Computed values

Task: estimate the a learned potential, on a structure that the potential relaxed and DFT didn't result for TiNb2Zn [P42/mmc].
Answer: MLIP-relaxed volume (no DFT relaxation) 16.73 Å^3/atom, ΔE_f with both energy and relaxation from an ML potential instead of DFT -0.009 eV atom⁻¹ and ML-potential decomposition energy (negative if stable, structure relaxed by the potential and not by DFT) 90 meV/atom

Q: What does r²SCAN+U give for CrBe19O20 [P-4m2, tetragonal] (remark: without LO-TO splitting)?
A: The highest Γ-point phonon frequency is 1099 cm-1.

Task: estimate the r²SCAN result for the (110) surface of Sc3C4 [I4/m].
Answer: surface energy γ 1.54 J/m2

Task: estimate the HSE06 result for SnKSb [P6_3mc, hexagonal].
Answer: computed minimum direct band gap 0.78 eV

Q: What does r²SCAN+rVV10 give for Y3NTe3 [P2_1/c, monoclinic]?
A: The total magnetic moment per atom is 0.00 μB/atom.

Q: What does r²SCAN, of the electrons alone, at long wavelengths give for B-type scandium sesquioxide?
A: The refractive index anisotropy (Δn) is 0.052 and the optical index n is 2.151.
In experiments on Sc2O3 (phase not stated), the refractive index is 1.994 (at 589 nm, only one index listed).

Task: estimate the r²SCAN result for Ca6FeN5 [C2].
Answer: total magnetic moment per atom 0.00 μB/atom

Task: estimate the r²SCAN+U result for Cu3VO4 [Cm].
Answer: formation energy -1.34 eV atom⁻¹

Task: estimate the r²SCAN+rVV10 result for La3SrKTe10 (112) [I4mm, tetragonal].
Answer: surface energy γ 0.52 J/m2

Task: estimate the r²SCAN result for Ni6ErSi4 [P-6m2, hexagonal].
Answer: shear modulus of elasticity 80 GPa and Young modulus 210 GPa

Q: What does r²SCAN give for W6Cs2Br3Cl11 [P31c, trigonal]?
A: The shear modulus of elasticity is 5 GPa and the Young modulus is 12 GPa.

Task: estimate the r²SCAN result for the (110) surface of Sc2BeC2 [I4/mmm].
Answer: electron work function 4.00 eV

Task: estimate the r²SCAN result for In11S16 [P-4m2, tetragonal].
Answer: formation energy -0.75 eV atom⁻¹

Task: estimate the r²SCAN+rVV10 result for HgCd2 [P63/mmc].
Answer: theoretical density 10.60 g/cc, E_compound − E_competing phases 36 meV/atom, cohesive energy (E_coh) 1.11 eV atom⁻¹ and total density of states (TDOS) at E_F 0.31 per eV per atom

Task: estimate the rev-vdW-DF2 result for SiN2S2O8F6 [C2/m].
Answer: formation energy -1.52 eV atom⁻¹

Q: What does r²SCAN give for La2Ca3C10 [Immm, orthorhombic]?
A: The theoretical density is 3.50 g/cc, the E_compound − E_competing phases is 87 meV/atom, the cohesive energy (E_coh) is 6.21 eV atom⁻¹ and the total density of states (TDOS) at E_F is 0.16 per eV per atom.